Calculated properties

With BEEF-vdW on rev-vdW-DF2 geometries, we obtain for an ordered monolayer of the phosphonic acid C18H39O3P (R-PO(OH)2 → RPO3H* + ½ H2, R = octadecyl) on bare θ-TaN(0001), ending in Ta (3.84 molecules per nm², 2 per cell) (remark: this kind of calculation missed its lab check; such changes were mostly too negative; a head's P has sunk onto the metal, so it's no plain phosphonate; a packing that reacted further is lower, so the layer may not last; a proton has passed between the heads, so the equation gives their average form) a work-function modification Δϕ due to the coating of -2.03 eV.
Calculations on the aqueous cleavage of the Si-O bond of Si(OH)3-OC2H5 (a cluster model of deposited SiO2) by OH⁻ (3 further explicit waters, etchant at 1 mol/L, associative path) with LC-ωPBE-D3(BJ)/SMD//B3LYP-D4 (remark: this method missed its lab check; the change with temperature is unreliable) yield a log10 of the per-bond transition state theory rate in s⁻¹ at 80 °C in 1 M etchant of 3.8.
Calculations on the Si$_\text{As}$–V$_\text{As}$ center in GaAs (lowest formation energy configuration for each q) with HSE06 (remark: the pair may not be bound) yield a ΔE$_f$ (q = -2, E$_F$ = E$_{VBM}$) at a hydrostatic volume change ΔV/V$_0$ = -1.5% of -188 meV, a ΔE$_f$ (q = -2, E$_F$ = E$_{VBM}$) at a hydrostatic volume change ΔV/V$_0$ = +1.5% of 164 meV, an E$_f$(ε) − E$_f$(0) for charge state q = -2 with E$_F$ at the VBM, biaxial strain ε = -2% in the (001) plane, most favorable orientation of -887 meV, a formation energy at -1% strain under [110] uniaxial stress relative to the unstrained crystal, charge state -2, energetically most favourable orientation, Fermi level at the valence band maximum of -293 meV and a formation energy at +1% strain under [110] uniaxial stress relative to the unstrained crystal, charge state -2, energetically most favourable orientation, Fermi level at the valence band maximum of -60 meV.
Calculations on a C atom (bonded to N and 3 C; one of 2 alike) of intact adsorbed SiH2(NHtBu)2 on ($\bar{1}$11)-oriented monoclinic ZrO$_2$ after surface hydroxylation (4.5 × 10¹⁴ OH/cm² in bridging sites) (areal coverage of 0.75 per square nanometer) with r2SCAN ΔSCF on r2SCAN+rVV10 geometries (remark: not checked against measurements; a bond of the surface opens) yield a core-level C 1s binding-energy shift (relative to C bonded to N and 3 C in gaseous SiH2(NHtBu)2) of -0.79 eV, an initial-state part of the C 1s shift (relative to C bonded to N and 3 C in gaseous SiH2(NHtBu)2) of 0.25 eV and a final-state (screening) part of the C 1s shift (relative to C bonded to N and 3 C in gaseous SiH2(NHtBu)2) of -1.04 eV.
Calculations on the reaction NH$_3$* + F* → NH$_2$* + HF* on Al/Cu-terminated η2-CuAl(001) (axes b < c < a) with harmonic transition-state theory on rev-vdW-DF2 (remark: this method missed its lab check on barriers; a lower minimum lies just before the saddle) yield a log10(k$_f$/s⁻¹) at 200 °C, per site at unit coverages of -5.7, a log10(k$_f$/s⁻¹) at 300 °C, per site at unit coverages of -2.6 and a log10(k$_f$/s⁻¹) at 400 °C, per site at unit coverages of -0.4.
With RPBE//r2SCAN+rVV10, we obtain for the etch step *ReO2 + *O → ReO3(g) (the Re is an adatom, and takes O from the terrace) on Re(0001) with a terrace O coverage of 3.8 nm⁻² (in-plane supercell area: 1.05 nm2) (remark: not checked against measurements) a ΔE$_{rxn}$ before desorption of the products of 0.44 eV and a reaction energy to the adsorbed product in its lowest form found of 0.44 eV.
With RPBE//rev-vdW-DF2, we obtain for the reaction Al(acac)I* → AlI* + acac* on Al/Cu-terminated θ-CuAl2(101) (acac: acetylacetonate) a forward activation barrier from the adsorbed reactant of 0.83 eV.
Calculations on Mo migration by the vacancy mechanism in ScAl (Pm-3m) (starting from Mo on Sc's site and a vacancy of Sc, whose lowest pair has Mo moved to Al's site) with r2SCAN (remark: this method missed its lab check; the whole cell distorts, so it may depend on the cell's size) yield a Q at fixed vacancy concentration of 1.38 eV.
With B2GP-PLYP-D3(BJ)//ωB97X-D3(BJ), we obtain for the gas-phase dissociation Sc(OH)(OEt)2 → Sc(OH)(OEt) + OEt (remark: not checked against measurements; a structure keeps a stray imaginary mode) a bond dissociation energy (BDE) at 0 K of 4.94 eV.
Calculations on the etch reaction ScF3(s) + 3 H2O(g) → Sc(OH)3(g) + 3 HF(g) of bulk ScF3 (Pm-3m) with RPBE//r2SCAN+rVV10 (remark: only r2SCAN+rVV10 has a lab check's verdict) yield an overall reaction energy per removed atom of 4.46 eV.
Calculations on Ge on B's site in BN (F-43m) (charge +1) with HSE06 (partly with r2SCAN force constants) + T-matrix (remark: not checked against measurements; the defect's scattering is probably a little low; a charged defect's resonance can depend on the cell's size; from a small supercell, whose images affect the defect strongly) yield a first (lowest) phonon-scattering resonance frequency, from phase shifts, whether sharp or broad of 7.9 THz.
With r2SCAN molecular dynamics, we obtain for one impact of a neutral 25 eV Kr atom on amorphous SiO$_2$ (1.4 free OH nm⁻²) (normal incidence, impact parameters 0.34 Å to O (0.6 Å deep) and 1.46 Å to Si (1.2 Å deep), slab at 0 K, depth measured from the topmost host atom, positive inward) (remark: one trajectory, not a mean; a learned potential made the glass) a projectile depth d(t = 1.3 fs) of -2.81 Å, a projectile depth d(t = 10.3 fs) of -2.12 Å, a projectile depth d(t = 19.3 fs) of -1.45 Å, a projectile depth d(t = 28.3 fs) of -0.85 Å, a projectile depth d(t = 29.8 fs) of -0.76 Å and a projectile depth d(t = 43.2 fs) of -0.12 Å.
Calculations on SiH$_3$Cl* dissociation to SiH$_3$* + Cl* on the Si-terminated (011) surface of MnP-type RhSi, axes ordered b < a < c, with a precoverage of 12.6 Si per nm² (periodic surface cell of 1.58 square nanometres) with harmonic transition-state theory on rev-vdW-DF2 (remark: this method missed its lab check on clean surfaces' barriers; the search may have missed a lower arrangement of the layer) yield a log10 of the rate constant of the forward reaction in s⁻¹ at 200 °C of 6.8, a log10 of the rate constant of the forward reaction in s⁻¹ at 300 °C of 7.6, a log10 of the rate constant of the forward reaction in s⁻¹ at 400 °C of 8.2 and a log10 of the reactive uptake coefficient per gas-surface collision at T = 300 °C of -4.6.
Calculations on Ge on Hf's site in HfSiO4 (I41/amd) (charge +1, spin 1/2, about C1 symmetry, nucleus: Hf with 8 O at 2.06 to 2.37 Å, 2.16 Å from the atom with the most spin) with PBEsol on HSE06 geometries yield a spin-up minus spin-down electron count in the atom's Voronoi cell of -0.008 electrons.
Calculations on the point defect Fe$_\text{i}$ in theta-Al$_2$O$_3$ (in the lowest-energy configuration along its migration path) with PBEsol (remark: the supercell may bias an open shell's anisotropy; not checked against measurements) yield a lowest principal value of the elastic dipole tensor for q = +1, E$_F$ = E$_{VBM}$ (positive = expansive) of 8.9 eV, an elastic dipole tensor, middle principal component, q = +1, E$_F$ at VBM, positive if the defect expands the lattice of 15.5 eV and an elastic dipole tensor, max. principal value (q = +1, E$_F$ at VBM, > 0 for expansion) of 18.7 eV.
With PBEsol, we obtain for the zinc–vacancy pair moving on the nickel sublattice in Ni (path: the lowest for long-range travel) (remark: the same calculation in RPBE missed its lab check) a ΔP$_{min}$, lowest principal value of the transition-state elastic dipole tensor less the orientational average of the ground-state one (P > 0 for expansion) of -1.2 eV, an intermediate principal value of the saddle-point elastic dipole tensor relative to the orientation-averaged ground state (positive = expansive) of -0.1 eV and a max. principal value of the migration dipole tensor, transition state minus orientational average of the ground state (> 0 for expansion) of 8.2 eV.
With rev-vdW-DF2, we obtain for SiH$_3$Cl* → SiH$_2$Cl* + H* on Co/Si-terminated CoSi(100) with 0.6 iPr-dad per nm² (1.56 nm² cell, iPr-dad: 1,4-diisopropyl-1,4-diazabutadiene) a Si–H distance in the transition state, breaking bond of 2.66 Å, a ν‡ (magnitude of the imaginary frequency, fixed slab) of 369 cm⁻¹, a net Bader charge of the adsorbate at the transition state of -0.38 e and a zero-point energy contribution to the forward activation barrier of -0.08 eV.
With HSE06, we obtain for the Nb$_\text{Hf}$–H$_\text{i}$ center in monoclinic HfO$_2$ (P2$_1$/c, #14) (lowest formation energy configuration for each q) (remark: the supercell may bias an open shell's anisotropy; not checked against measurements) a (0/-1) charge transition level above the VBM at -1.5% hydrostatic volume change of 4.323 eV, a (0/-1) charge transition level above the VBM at +1.5% hydrostatic volume change of 4.205 eV, a CTL (0/-1) referenced to the valence band edge, -2% in-plane biaxial strain on (001) of 4.441 eV, a CTL (0/-1) referenced to the valence band edge, +2% in-plane biaxial strain on (001) of 4.107 eV, a (0/-1) charge transition level above the VBM at -1% strain under uniaxial stress along [100] of 4.322 eV and a (0/-1) charge transition level above the VBM at +1% strain under uniaxial stress along [100] of 4.187 eV.
Calculations on gallium on the arsenic site near the HfO$_2$/GaAs(110) interface (site 5.2 Å inside GaAs from interface 1, where the upper (110) face of GaAs meets HfO$_2$, with 4 Ga nearest neighbours) with HSE06 (remark: one site in one model) yield a M$_{tot}$ (spin) for charge state -1 of 1 μB, a shortest interatomic distance from the Ga atom to a bonded neighbor, Ga, charge state -1 of 2.391 Å, an IAO partial charge on Ga (charge state -1) of -0.28 e and a maximum Hirshfeld spin moment on a single atom (Ga), charge state -1 of 0.21 μB.
With r2SCAN+rVV10, we obtain for an N atom (bonded to N and C, and to 2 Co of the surface) of intact adsorbed benzotriazole on adsorbate-free Co(0001) (areal coverage of 1.19 per square nanometer) an internuclear distance of the nitrogen-nitrogen bond of 1.36 Å, a N-C bond distance of 1.38 Å, a minimum adsorbate–substrate bond length d(N–Co) of 2.08 Å, a maximum bond length r$_{max}$(N–Co_surf) of 2.34 Å and a Δz above the uppermost heavy atom of the adsorbate-free surface of 1.8 Å.
With RPBE//r2SCAN+rVV10, we obtain for the removal of one surface atom as InCl(g) on Cl-covered In$_{0.5}$Ga$_{0.5}$As(110) at a coverage of 4.1 Cl atoms/nm², starting from the clean surface (in-plane supercell area: 1.46 nm2) (remark: not checked against measurements; a rebuilt layer, which a real surface needn't reach; an upper bound; the alloy is an ordered stand-in) an E$_{removal}$ (easiest site found, any ligands from the surface) of 1.29 eV.
Calculations on the rupture of the Si–O bond in the SiF$_2$-O moiety of the SiF$_2$O(SiH$_2$O) ring (a cluster mimicking strained SiO$_2$) by H$_3$PO$_4$ in aqueous medium (associative pathway, 3 additional explicit waters, etchant concentration 1 mol/L) with ωB97M-V/SMD//B3LYP-D4 (remark: this method missed its lab check; in ωB97M-V/SMD it lies below a neighboring minimum, so is no barrier from that side) yield a ΔG‡ of TS4 (H transfer) measured from the separated reactants at 25 °C of -20.6 kJ mol⁻¹.
Calculations on layered hexagonal (held flat) AlN with Zn on 8.33% of the cation sites and Hf on 8.33% of the cation sites (clamped to the wurtzite phase's (0001) plane at -1% biaxial strain, one quasi-random Al40Zn4Hf4N48 cell) with HSE06 on r2SCAN+rVV10 geometries (remark: not checked against measurements) yield an energy referenced to the wurtzite film of 428.9 meV per formula unit.
With r2SCAN, we obtain for NiAl (Pm-3m) (in shear on (001) along [100], other stresses relaxed) (remark: this method missed its lab check; in r2SCAN an instability sets in before the peak) a theoretical strength in shear τ$_{th}$ (first local maximum of the Cauchy stress) of 21.6 GPa and a theoretical strength as a fraction of the shear modulus (τ$_{th}$/μ) of 0.163.
Calculations on the reaction HCN* → CN* + H* on Si-terminated Mo3Si(110) precovered with 17.7 Si per nm² (1.35 nm² cell) with RPBE//rev-vdW-DF2 (remark: the surface itself rearranges; the layer rearranges into a lower form than its reference; the search may have missed a lower arrangement of the layer; the saddle is mainly another motion than the bond's breaking) yield an E$_a$,rev (from separately adsorbed products) of 0.49 eV.
With r2SCAN + harmonic transition-state theory, we obtain for an O vacancy in the near-interface region of the SiO$_2$/4H-SiC stack with polar interfaces, model 3 (0.6 Å into the amorphous SiO2 from interface 2, the C face, (000-1), of 4H-SiC against SiO2, total charge 0, reaction: Si-C + H2 → Si-H + H-C) (remark: one path at one site in one model; may include a change elsewhere in the stack; only H's modes are counted; no tunnelling; not checked against measurements) a deuterium kinetic isotope effect (k$_H$/k$_D$) on the forward rate constant at 125 °C of 1.3, a deuterium kinetic isotope effect (k$_H$/k$_D$) on the forward rate constant at 400 °C of 1.6, a hydrogen/deuterium rate ratio of the back reaction at 125 °C of 3.2 and a hydrogen/deuterium rate ratio of the back reaction at 400 °C of 2.2.
Calculations on near-surface H out-diffusion in Cu(100) (least tightly bound of 6 adsorbed H per cell (10.2 per nm²), returning to its most stable surface site from its most stable site up to 2.15 Å below, with the others kept on the surface) with RPBE on rescaled rev-vdW-DF2 geometries (remark: not checked against measurements; a host atom moved far off its site; metastable, as a structure with another adatom moved lies lower; the saddle leads to a state with another adatom moved) yield an overall activation barrier E$_a$ (not ZPE-corrected) of 0.00 eV.
Calculations on the Mg$_\text{Al}$–H$_\text{i}$ center in AlN (charge +1, spin 1/2, about Cs symmetry, nucleus: Mg with 4 N at 1.98 to 2.23 Å, part of the defect, 2.23 Å from the atom with the most spin) with PBEsol on HSE06 geometries yield a spin-up minus spin-down electron count in the atom's Voronoi cell of 0.017 electrons.
With r2SCAN, we obtain for the point defect Ti$_\text{Hf}$ in HfZrO$_4$ (Pc, #7) (spin state with total moment 1 μB for defect charge +1 and 0 μB for defect charge 0) (remark: the same atoms are lower as another defect; one charge would lose its carrier to a band; the host also self-traps holes; such energies were too low in their lab check) a vertical photoionisation energy for hole release from charge state +1 of 1.04 eV.
With ωB97X-D3(BJ), we obtain for the transition state of the gas-phase ligand exchange Ir(acac)(cod) + SiH(CH3)3 → IrH(cod) + Si(CH3)3(OC(CH3)(CHC(CH3)(O))) (singlet path, step 2 of 2; acac: acetylacetonate, cod: 1,5-cyclooctadiene) a magnitude of the imaginary vibrational frequency of 137 cm⁻¹, a length of the additional Ir-Si bond between the two reactants of 2.86 Å, a Mayer bond order of the extra iridium–silicon bond connecting the two reactant fragments of 0.25 and a Hirshfeld fragment charge (first reactant) of -0.02 e.
Calculations on the Bi$_\text{Ge}$–P$_\text{Ge}$ center in Ge (at the measured lattice, charge +1, spin 1/2, about Cs symmetry, nucleus: Bi with 3 Ge at 2.70 Å and 1 P at 2.76 Å, part of the defect, 2.76 Å from the atom with the most spin) with DD-PBE0 on HSE06 geometries (remark: this charge is never the stable one) yield a spin-up minus spin-down electron count in the atom's Voronoi cell of 0.108 electrons.
Calculations on the step from cyclo[C(CO)CHCHCHCH]* and O* (initial state) to cyclo[C(CO)CCHCHCH]* and OH* (final state) on the Pt(111) facet with RPBE//rev-vdW-DF2 (remark: not checked against measurements) yield a reaction energy E$_{rxn}$, non-interacting separate adsorbates of 0.43 eV.